First-principles data

C2H6Cl2SO (P21), at a pressure of 2 GPa / HSE06+D3(BJ) / computed VBM–CBM gap: 3.72 eV
C9H7N5 (P-1), at a pressure of 4.5 GPa / GW (G0W0 from r²SCAN) / computed VBM–CBM gap: 5.71 eV
MoB3 (R-3m) / rSCAN / computed VBM–CBM gap: 0.00 eV
TiNb2Pb (P42/mmc) / PBEsol / computed VBM–CBM gap: 0.00 eV
ordered In2Al0.5Ga2.5As4Bi (C2), +2.25% [010]/[100] shear strain / B3LYP (remark: doubtful: the k-mesh, or the interpolation on it, may be too coarse) / computed VBM–CBM gap: 0.28 eV
Cu2NiIr (C2/m), -2% (100) biaxial strain / vdW-DF-cx / computed VBM–CBM gap: 0.00 eV
FeTa4P (P4/mcc) / HSE06 / computed VBM–CBM gap: 0.00 eV
η-Sn4Au (Ccce), +5.4% [001]/[100] shear strain / LDA / computed VBM–CBM gap: 0.00 eV
In4Ba3O9 (R32) / HSE06 / computed VBM–CBM gap: 3.06 eV
Ga3Ta5 (I4/mcm), +0.8% (110) biaxial strain / GAM / computed VBM–CBM gap: 0.00 eV
ZnLiNaTe2 (P3m1), +1.5% (0001) biaxial strain / PBEsol / computed VBM–CBM gap: 0.79 eV
InB3N4 (Cm) / B3LYP / computed VBM–CBM gap: 1.88 eV